First-principles data

a single Pd adatom at a type-A step edge (square microfacet) of Pt(111) was studied in transition-state theory on PBEsol (remark: the same calculation in r2SCAN+rVV10 missed its lab check on barriers), where its hopping rate per path for step descent at 25 °C equals 3900 s⁻¹, its hopping rate per path for step descent at 100 °C equals 220000 s⁻¹, its hopping rate per path for step descent at 250 °C equals 2.2e+07 s⁻¹ and its hopping rate per path for step descent at 400 °C equals 2.9e+08 s⁻¹.

Within transition-state theory on PBEsol with r²SCAN+rVV10's prefactor, a single Sb adatom at an A step (with a square microfacet) of Al(111) (remark: the same calculation in r2SCAN+rVV10 missed its lab check on barriers) is found to have a hopping rate per path for step descent at 25 °C of 5400 s⁻¹, a hopping rate per path for step descent at 100 °C of 280000 s⁻¹, a hopping rate per path for step descent at 250 °C of 2.6e+07 s⁻¹ and a hopping rate per path for step descent at 400 °C of 3.2e+08 s⁻¹.

a single Sb adatom at a close-packed step of Ir(100) was studied in transition-state theory on r²SCAN+rVV10 (remark: this method missed its lab check on barriers), where its hopping rate per path for step descent at 25 °C equals 4.1e-11 s⁻¹, its hopping rate per path for step descent at 100 °C equals 1.6e-06 s⁻¹, its hopping rate per path for step descent at 250 °C equals 0.26 s⁻¹ and its hopping rate per path for step descent at 400 °C equals 200 s⁻¹.

a single ruthenium adatom at a close-packed step of Pd(100) was studied in transition-state theory on PBEsol (remark: the same calculation in r2SCAN+rVV10 missed its lab check on barriers; the adatom is metastable, as it's lower once it enters or rearranges the surface), where its hopping rate per path for step descent at 25 °C equals 9.9e-14 s⁻¹, its hopping rate per path for step descent at 100 °C equals 1.3e-08 s⁻¹, its hopping rate per path for step descent at 250 °C equals 0.0093 s⁻¹ and its hopping rate per path for step descent at 400 °C equals 16 s⁻¹.

Within transition-state theory on PBEsol with r²SCAN+rVV10's prefactor, a single Ag adatom at a type-A step edge (square microfacet) of Re(0001) (remark: the same calculation in r2SCAN+rVV10 missed its lab check on barriers) is found to have a hopping rate per path for step descent at 25 °C of 9.4e+06 s⁻¹, a hopping rate per path for step descent at 100 °C of 1e+08 s⁻¹, a hopping rate per path for step descent at 250 °C of 1.5e+09 s⁻¹ and a hopping rate per path for step descent at 400 °C of 6.7e+09 s⁻¹.

a single Zn adatom at a close-packed step of Au(100) was studied in transition-state theory on PBEsol with r²SCAN+rVV10's prefactor (remark: the same calculation in r2SCAN+rVV10 missed its lab check on barriers), where its hopping rate per path for step descent at 25 °C equals 0.42 s⁻¹, its hopping rate per path for step descent at 100 °C equals 190 s⁻¹, its hopping rate per path for step descent at 250 °C equals 190000 s⁻¹ and its hopping rate per path for step descent at 400 °C equals 9.2e+06 s⁻¹.

a single Al adatom at a B step (with a triangular microfacet) of Os(0001) was studied in transition-state theory on RPBE with r²SCAN+rVV10's prefactor (remark: the same calculation in r2SCAN+rVV10 missed its lab check on barriers), where its hopping rate per path for step descent at 25 °C equals 1.9e+07 s⁻¹, its hopping rate per path for step descent at 100 °C equals 2.2e+08 s⁻¹, its hopping rate per path for step descent at 250 °C equals 3.8e+09 s⁻¹ and its hopping rate per path for step descent at 400 °C equals 1.8e+10 s⁻¹.